Computed values

## cubic Ag₄OS (space group P4̄3m, cubic)
MACE-MPA-0 (machine-learned potential) results
formation enthalpy: -0.16 eV/atom

## trigonal AlB₃N₃As (space group P3m1, trigonal), at 2 GPa
GFN1-xTB (tight binding) results
mean density of states in a window of roughly ±0.2 eV centred on E_F: 0.269 states/eV per atom

## EuIn2Si2 (space group P4mm)
r²SCAN results
net magnetic moment μ: 1.38 μB/atom

## tetragonal Rb₂HgF₄ (space group I4/mmm, tetragonal)
r²SCAN results
harmonic mean of the directional hole effective masses: 0.856 m_0

## tetragonal InBN₂ (space group P4̄m2, tetragonal)
HSE06@PBE results
computed smallest valence-to-conduction band gap at the same k-point: 1.800 eV

## orthorhombic AlGa₂Sb₃ (space group Imm2, orthorhombic), at 8 GPa
HSE06@PBE results
computed smallest valence-to-conduction band gap at the same k-point: 1.833 eV

## cubic Cd₄Te₃Se (space group P4̄3m, cubic), +1% biaxial strain parallel to (111)
bond-order (force field) results
atomic volume: 32.7 Å³ per atom

## monoclinic Bi₂SbGaTe₆ (space group Cm, monoclinic), -0.75% biaxial strain parallel to (100)
rev-vdW-DF2 results
atomic volume: 32.4 Å³ per atom

## tetragonal MnFe₅Ni₆ (space group P4/mmm, tetragonal)
GGA-PBEsol results
mean density of states in a window of roughly ±0.4 eV centred on E_F: 0.968 states/eV per atom
spin polarisation in the vicinity of the Fermi level: -4.30 %
largest local magnetic moment (spin contribution): 2.495 μ_B

## Pb3CdTe4 (space group Imma), -2.4% biaxial strain in the (100) plane
PET-OMAD-S (machine-learned potential) results
atomic volume: 30.5 Å³ per atom

## tetragonal Si₃C (space group P4̄m2, tetragonal), +1.2% biaxial strain parallel to (001)
r²SCAN results
lowest ω_opt(Γ) (< 0 if imaginary): 206.0 cm^-1

## tetragonal W₂NbGeSi₅ (space group I4mm, tetragonal)
PET-MAD-S 1.6 (machine-learned potential) results
formation enthalpy: -0.30 eV/atom

## monoclinic GaAl₅PAs₅ (space group Cm, monoclinic)
HSE06@PBE results
computed smallest valence-to-conduction band gap at the same k-point: 2.385 eV

## tetragonal BeZnS₂ (space group I4̄2d, tetragonal)
TASK results
harmonic mean of the directional hole effective masses: 0.493 m_0

## trigonal InGa₃Se₃S (space group P3m1, trigonal), +4.5% strain applied along the [11̄00] axis
PET-MAD-S 1.6+D3(BJ) (machine-learned potential) results
remark: without LO-TO splitting
top zone-centre optical mode: 303 cm^-1

## tetragonal Ba₂BiTaO₆ (space group P4/mmm, tetragonal)
RPBE results
mean density of states in a window of roughly ±0.2 eV centred on E_F: 0.087 states/eV per atom